- gas-phase dissociative electron attachment e⁻ + SiCl2(NMe2)2 → SiCl(NMe2)2⁻ + Cl: B2GP-PLYP-D3(BJ)//ωB97X-D3(BJ) (remark: not checked against measurements) E_th (thermochemical, 0 K) 3.33 eV
- the gas-phase dissociative electron attachment e⁻ + NiCp(OH) → Ni(OH) + Cp⁻: ωB97M-V//ωB97X-D3(BJ) (remark: not checked against measurements) E_th (thermochemical, 0 K) 1.65 eV
- dissociative electron attachment to gas-phase POF3 yielding F⁻ and POF2: B2GP-PLYP-D3(BJ)//ωB97X-D3(BJ) (remark: not checked against measurements) E_th (thermochemical, 0 K) 2.62 eV
- the gas-phase dissociative ionization e⁻ + GeMe3(OAc) → GeMe3 + OAc⁺ (rearranged) + 2 e⁻: r2SCAN-D4//ωB97X-D3(BJ) (remark: not checked against measurements) E_th (thermochemical, 0 K) 12.06 eV
- the gas-phase dissociative ionization e⁻ + POCl → PCl + O⁺ + 2 e⁻: r2SCAN-D4//ωB97X-D3(BJ) (remark: not checked against measurements) E_th (thermochemical, 0 K) 20.11 eV
- gas-phase negative ion formation via e⁻ + ScCl2(NCO) → ScCl(NCO)⁻ + Cl: CCSD(T)//ωB97X-D3(BJ) (remark: not checked against measurements; spin-contaminated) E_th (thermochemical, 0 K) 3.63 eV
- appearance of F⁺ from gaseous SiFCl under electron impact (co-products: SiCl + 2 e⁻): B2GP-PLYP-D3(BJ)//ωB97X-D3(BJ) (remark: not checked against measurements) E_th (thermochemical, 0 K) 23.65 eV
- OH⁺ + Ag + 2e⁻ fragmentation channel of gas-phase Ag(OH) under electron ionization: CCSD(T)//ωB97X-D3(BJ) (remark: not checked against measurements) E_th (thermochemical, 0 K) 15.31 eV
- gas-phase negative ion formation via e⁻ + YCl2I → YClI⁻ + Cl: PBE0-D3(BJ)//ωB97X-D3(BJ) (remark: not checked against measurements) E_th (thermochemical, 0 K) 3.78 eV
- the gas-phase dissociative ionization e⁻ + SiOF2 → SiOF⁺ + F + 2 e⁻: r2SCAN-D4//ωB97X-D3(BJ) (remark: not checked against measurements) E_th (thermochemical, 0 K) 16.26 eV
- dissociative electron attachment to gas-phase PO2Cl yielding O⁻ and POCl: PBE0-D3(BJ)//ωB97X-D3(BJ) (remark: not checked against measurements) E_th (thermochemical, 0 K) 3.46 eV
- the gas-phase dissociative ionization e⁻ + GaMe2Br → GaMe2 + Br⁺ + 2 e⁻: ωB97M-V//ωB97X-D3(BJ) (remark: not checked against measurements) E_th (thermochemical, 0 K) 15.76 eV